Computed values

* beta-Ga2O3, Tc on Ga's site, charge +2, spin 1, on the Ga site with 6 O at a mean 2.00 Å, about C1 symmetry, nucleus: Ga with 4 O at 1.81 to 1.91 Å, 3.41 Å from the atom with the most spin: PBEsol on HSE06 geometries (remark: the isotropic part lacks core polarization) isotropic ⁶⁹Ga hyperfine coupling a 21.7 MHz, axial ⁶⁹Ga hyperfine coupling b (A∥ = a + 2b) 1.97 MHz
* pristine molybdenum (110) substrate, Se atom (bonded to 2 H, and to 2 Mo of the surface) of intact adsorbed H2Se, surface concentration Γ = 0.89 nm⁻²: r2SCAN on r2SCAN+rVV10 geometries (remark: at best metastable, as a reacted form is lower) Bader charge of Se (ground state) -0.04 e, Bader charge of Se (with the core hole, counting its charge) -0.09 e, adsorbate's gain of Bader electrons with the core hole (which overstates the charge transfer) 0.84
* NiAl (space group Pm-3m), Ir migration by the vacancy mechanism, starting from Ir on Al's site and a vacancy of Al, whose lowest pair has Ir moved to Ni's site: PBEsol on r2SCAN geometries (remark: the same calculation in r2SCAN missed its lab check; a lower, disordered structure isn't counted; an upper bound) activation energy of diffusion at a fixed vacancy concentration 1.89 eV
* diamond(111)-H, every outermost C atom singly capped by H, C atom (in C3H9Si; bonded to 3 H and Si; one of 3 alike) of the adsorbed product of the step C-H* + SiMe3(NMe2) → C-SiMe3* + HNMe2, surface concentration Γ = 1.14 nm⁻²: r2SCAN ΔSCF on r2SCAN+rVV10 geometries (remark: its lab check passed, but had no case like this; the product may have lower forms) core-level C 1s binding energy (from the vacuum level of the adsorbate-free surface, calibrated to one measured line) 288.35 eV, core-level C 1s binding-energy shift (relative to the substrate's own line) 0.15 eV, initial-state part of the C 1s shift (relative to the substrate's own line) -0.66 eV, final-state (screening) part of the C 1s shift (relative to the substrate's own line) 0.81 eV